thermal ALD cycle Mo(C6H6)2/purge/O2/purge/CH3OH/purge for Mo growth on Mo(110), doses: 10 Pa for 2 s then 100 Pa for 10 s then 100 Pa for 10 s, with 5 s purges | a mean-field microkinetic model on r²SCAN+rVV10//rev-vdW-DF2 (worse than guessing on published processes) (remark: this model missed its lab check; the model has no sink for the precursor's carbon, so any that stays limits growth; saturation is unsure, as dense layers rebuild the surface; the window has gaps; near this end, growth that counts as self-limited may still rise with the dose) | ALD window start temperature (temperature scan 50 to 400 °C) 325 °C
thermal atomic layer deposition of Ir on Ir(111) from IrF6 and Si2H6, with IrF6 dosed first, doses: 10 Pa for 2 s then 100 Pa for 10 s, with 5 s purges | a mean-field microkinetic model on r²SCAN+rVV10//rev-vdW-DF2 (worse than guessing on published processes) (remark: this model missed its lab check; some by-products' volatility is assumed; saturation is unsure, as dense layers rebuild the surface) | ALD window start temperature (temperature scan 50 to 400 °C) 400 °C | ALD window upper limit (scan range 50–400 °C) 400 °C
Ru deposited on Ru(0001) by thermal ALD with sequential pulses of Ru(C6H6)(tmm) and N2O, doses: 10 Pa for 2 s then 100 Pa for 10 s, with 5 s purges, tmm: trimethylenemethane | a mean-field microkinetic model on optB88-vdW//rev-vdW-DF2 (worse than guessing on published processes) (remark: this model missed its lab check; the model has no sink for the precursor's carbon, so any that stays limits growth) | ALD window start temperature (temperature scan 50 to 400 °C) 325 °C
thermal ALD of Rh on Rh(111) from Rh(CH2CHCH2)3, then H2O2, doses: 10 Pa for 2 s then 100 Pa for 10 s, with 5 s purges | a mean-field microkinetic model on rev-vdW-DF2 (worse than guessing on published processes) (remark: this model missed its lab check; depends on steps whose barriers are unknown; the model has no sink for the precursor's carbon, so any that stays limits growth; rests on which adsorbates are assumed to crowd each other; the precursor may go on decomposing, so the real window may end far lower; the film may be impure) | ALD window start temperature (temperature scan 50 to 400 °C) 200 °C